Compound & System & Method & Remark & Bader effective charge of hafnium in the ground state [e] & Final-state Bader charge of Hf, including the core-hole charge [e] & ΔN_Bader of the adsorbate (core-hole state minus ground state, overestimates charge transfer) \\
\hline
hydroxylated monoclinic HfO2(-111), with 2.3 terminal OH, 2.3 bridging OH and 2.3 H2O per nm² & Hf atom (in C12H33HfN4; bonded to 4 N, and to 2 O of the surface) of reacted Hf(NEtMe)4 (turned into C12H33HfN4 (with H from the slab, on Hf and O)), coverage 0.76 per nm² & r²SCAN on r²SCAN+rVV10 geometries & other products may be lower & 2.52 & 2.53 & 0.26 \\